{"compound": "Ca₂Fe₂TaN₅", "space_group": "Cmc2₁, orthorhombic", "method": "r2SCAN", "ΔE vs. competing phases [meV atom⁻¹]": 42}
{"compound": "Sc₁₂Ti₃Fe₅Ni₃Be", "space_group": "R3m, rhombohedral", "method": "r2SCAN", "ΔE vs. competing phases [meV atom⁻¹]": 53, "N(E_F) [per eV per atom]": 0.80}
{"compound": "Cu₂Ni₃S₄", "space_group": "P321, trigonal", "method": "r2SCAN+rVV10", "ΔE vs. competing phases [meV atom⁻¹]": 28, "cohesive energy per atom [eV per atom]": 4.31, "N(E_F) [per eV per atom]": 0.18}
{"compound": "Ce₃EuErN₅", "space_group": "Cm, monoclinic", "method": "r2SCAN", "ΔE vs. competing phases [meV atom⁻¹]": 23, "N(E_F) [per eV per atom]": 0.78}